{"formula": "copper indium ditelluride", "sg": "#122", "case": "(110) biaxial strain, ε∥ = -1.5%, ε⊥ = 0", "xc": "PET-OMAD-S (machine-learned potential)", "strain energy [meV per atom]": 4.851, "mean in-plane normal stress in the tension-positive convention [GPa]": -1.798}
{"formula": "Cd2 O3 Zn1", "sg": "#9", "xc": "DFT-LDA", "average volume per atom [Å^3/atom]": 14.2}
{"formula": "Ga3 La1 Sc2", "sg": "#123", "case": "-0.8% (001) biaxial strain", "xc": "DFT (PBEsol)", "average volume per atom [Å^3/atom]": 20.3}
{"formula": "Cu7Si", "sg": "Fm-3m", "case": "-0.5% uniaxial strain along [110]", "xc": "DFT (PBEsol)", "density of states N(E) averaged over approximately EF ± 0.2 eV [states/eV per atom]": 0.277, "strain energy [meV per atom]": 0.169, "applied uniaxial stress (σ > 0 for tension) [GPa]": -0.937}
{"formula": "Pt5 S3 Se5 Te2", "sg": "#156", "case": "-1% (0001) biaxial strain", "xc": "HSE06+D3(BJ)", "remark": "doubtful: it relaxed to a cell whose proportions differ from the given one's by over 8%", "theoretical band gap [eV]": 0.00}
{"formula": "Ag1 Al4 Sc1 Se8", "sg": "#160", "xc": "DFT (r2SCAN)", "average volume per atom [Å^3/atom]": 22.6}
{"formula": "Cu2 O2 Pb1 Se2 Sr1", "sg": "#156", "case": "at the lattice parameters of SrPbCu2O2S2", "xc": "hybrid DFT (HSE06)", "density of states N(E) averaged over approximately EF ± 0.2 eV [states/eV per atom]": 0.473}
{"formula": "Au2 In1 Pd1", "sg": "#119", "xc": "WC", "theoretical band gap [eV]": 0.00}
{"formula": "Mg1 N1 Y3", "sg": "#221", "xc": "TPSS", "E_f [eV atom⁻¹]": -0.78}
{"formula": "Lu2NiZn", "sg": "Amm2", "xc": "r2SCAN+rVV10", "average volume per atom [Å^3/atom]": 19.6}
{"formula": "aluminum(III) oxide", "sg": "#160", "case": "+1.2% (10-10) biaxial strain", "measured": "unstrained Al2O3 (α, R-3c): band gap = 8.8 eV (300 K)", "xc": "M06-SX", "theoretical minimum direct band gap [eV]": 6.531}
{"formula": "Be1 S1 Se1 Te1 Zn2", "sg": "#8", "xc": "SOGGA11", "average volume per atom [Å^3/atom]": 21.8}
{"formula": "distrontium divanadate", "sg": "#12", "xc": "PET-MAD-S 1.6+D3(BJ) (machine-learned potential)", "min. optical phonon freq. at Γ (imag. as negative) [cm-1]": 62.29, "average lattice thermal conductivity at 300 K [W m-1 K-1]": 2.096, "direction-averaged lattice contribution to the thermal conductivity at 300 K with every element isotopically pure [W m-1 K-1]": 2.098}
{"formula": "Sc2ZrMg", "sg": "Pmmm", "xc": "PET-OMat-S (machine-learned potential)", "min. optical phonon freq. at Γ (imag. as negative) [cm-1]": 115.7}
{"formula": "PbCl4", "sg": "C2/c", "case": "at 3 GPa", "xc": "r2SCAN+D3(BJ)", "theoretical band gap [eV]": 1.76}
{"formula": "CoNiB2", "sg": "Amm2", "xc": "rMS-RPBEl", "E_f [eV atom⁻¹]": -0.29}